DFT results

According to r2SCAN+rVV10, BiMnSe₂I (C2/m, no. 12) has a phonon cutoff frequency of 215 cm⁻¹, a highest LO phonon frequency at Γ of 215 cm⁻¹, an average phonon frequency of 110 cm⁻¹, a Debye temperature θD from the average phonon frequency of 210 K, a maximum phonon gap of 0 cm⁻¹ and an energy of zero-point lattice vibrations of 20.4 meV/atom.

According to r²SCAN, the lanthanum zinc germanide La₂Zn₆Ge₃ (P6̄2m, no. 189) has a phonon cutoff frequency of 245 cm⁻¹, an average phonon frequency of 135 cm⁻¹, a Debye temperature θD from the average phonon frequency of 260 K, a maximum phonon gap of 18 cm⁻¹, an energy of zero-point lattice vibrations of 25.2 meV/atom and an isochoric specific heat capacity (298 K) of 0.297 J/(g K).

According to r²SCAN, Sr₂ZnCoO₂Se₂ (P3m1, no. 156) has a phonon cutoff frequency of 635 cm⁻¹, an average phonon frequency of 206 cm⁻¹, a Debye temperature θD from the average phonon frequency of 395 K, a maximum phonon gap of 141 cm⁻¹, an energy of zero-point lattice vibrations of 38.3 meV/atom and an isochoric specific heat capacity (298 K) of 0.367 J/(g K).

At the r²SCAN level, the rubidium platinum fluoride Rb₂PtF₆ (P3̄m1, no. 164) shows a phonon cutoff frequency of 604 cm⁻¹, a highest LO phonon frequency at Γ of 604 cm⁻¹, an average phonon frequency of 243 cm⁻¹, a Debye temperature θD from the average phonon frequency of 466 K, a maximum phonon gap of 254 cm⁻¹ and an energy of zero-point lattice vibrations of 45.1 meV/atom.

At the r²SCAN level, the lithium niobium oxide Li₇NbO₆ (R3, no. 146) shows a phonon cutoff frequency of 798 cm⁻¹, a highest LO phonon frequency at Γ of 798 cm⁻¹, an average phonon frequency of 415 cm⁻¹, a Debye temperature θD from the average phonon frequency of 797 K, a maximum phonon gap of 39 cm⁻¹ and an energy of zero-point lattice vibrations of 77.2 meV/atom.

According to r²SCAN, BaAlSi₅O₂N₇ (P1, no. 1) has a phonon cutoff frequency of 1186 cm⁻¹, a highest LO phonon frequency at Γ of 1186 cm⁻¹, an average phonon frequency of 555 cm⁻¹, a Debye temperature θD from the average phonon frequency of 1064 K, a maximum phonon gap of 70 cm⁻¹ and an energy of zero-point lattice vibrations of 103.2 meV/atom.

According to r2SCAN+rVV10, HfTe5 (Cmcm) (remark: may be too low, without LO-TO splitting) has a phonon cutoff frequency of 210 cm⁻¹.

At the r²SCAN level, BaAlBO₄ (Cm, no. 8) shows a phonon cutoff frequency of 1068 cm⁻¹ and a highest LO phonon frequency at Γ of 1058 cm⁻¹.

According to r²SCAN, D024 HfPt3 (P63/mmc) has a phonon cutoff frequency of 184 cm⁻¹, an average phonon frequency of 121 cm⁻¹, a Debye temperature θD from the average phonon frequency of 233 K, a maximum phonon gap of 0 cm⁻¹, an energy of zero-point lattice vibrations of 22.6 meV/atom and an isochoric specific heat capacity (298 K) of 0.127 J/(g K).

At the r²SCAN level, the strontium silver vanadium oxide SrAg₂V₄O₁₂ (P4/nbm, no. 125) shows a phonon cutoff frequency of 973 cm⁻¹, a highest LO phonon frequency at Γ of 965 cm⁻¹, an average phonon frequency of 365 cm⁻¹, a Debye temperature θD from the average phonon frequency of 701 K, a maximum phonon gap of 140 cm⁻¹ and an energy of zero-point lattice vibrations of 67.9 meV/atom.

At the r²SCAN level, AgRhGeS₄ (Imma, no. 74) shows a phonon cutoff frequency of 410 cm⁻¹, an average phonon frequency of 232 cm⁻¹, a Debye temperature θD from the average phonon frequency of 444 K, a maximum phonon gap of 12 cm⁻¹, an energy of zero-point lattice vibrations of 43.1 meV/atom and an isochoric specific heat capacity (298 K) of 0.377 J/(g K).

At the r²SCAN level, Nb7Co6 (R-3m) shows a phonon cutoff frequency of 313 cm⁻¹, an average phonon frequency of 181 cm⁻¹, a Debye temperature θD from the average phonon frequency of 347 K, a maximum phonon gap of 0 cm⁻¹, an energy of zero-point lattice vibrations of 33.6 meV/atom and an isochoric specific heat capacity (298 K) of 0.302 J/(g K).